| crystal | space group | system | theory | remark | result |
|---|---|---|---|---|---|
| Ba6IrPt2 | R-3, no. 148 | Ag_Ir defect, 1/4 substitution | GGA-PBEsol | - | mean density of states in a window of roughly ±0.4 eV centred on EF 0.664 states/eV per atom |
| AlCu2Ni | P4/mmm, no. 123 | Zn_Al defect, 12.5% Zn doping | LDA | - | mean density of states in a window of roughly ±0.4 eV centred on EF 0.406 states/eV per atom |
| Co12Nb3Ta | Im-3m, no. 229 | - | MACE-MPA-0 (machine-learned potential) | - | bulk modulus B 237 GPa |
| TaRu2Ge | - | (100) film, about 8 Å thick (on the ordered crystal's own axes), with Os for the outermost Ru | HSE12 | - | WF 4.81 eV |
| Cu6GaGe | Pmm2 | - | GGA-PBEsol | doubtful | formation energy referenced to the Pmmn phases of Cu3Ge and Cu3Ga 2.564 meV/atom |
| MgGeO3 | - | (110) film, about 8 Å thick, with Se for the outermost O | GGA-PBEsol | doubtful | WF 4.86 eV |
| MgAgBi | F-43m | (110) surface, 21.1 Å film | HSE06 | - | calculated VBM–CBM gap 0.00 eV |
| Cu3Au-type Pt3Sn | - | Mo_Sn defect, 1/8 substitution | GGA-PBEsol | - | substitution energy 1.25 eV |
| A15 AuNb3 | - | - | vdW-DF-cx | - | mean density of states in a window of roughly ±0.4 eV centred on EF 1.180 states/eV per atom |
| Ga6LaY2 | R-3m, no. 166 | - | SevenNet-0 (machine-learned potential) | - | vt (polycrystal) 1.789 km/s; Debye temperature from elastic constants 214.0 K |
| Ga3S2Se | Cm, no. 8 | - | LDA | - | electron effective mass m* 0.15 m₀ |
| lanthanum lutetium oxide | Pnma, no. 62 | Ti_Lu defect, 1/8 substitution | DD-RSH-CAM | - | calculated highest occupied to lowest unoccupied eigenvalue gap 5.084 eV; net spin magnetic moment per cell 1 μ_B; maximum spin magnetic moment on a single atom 0.788 μ_B |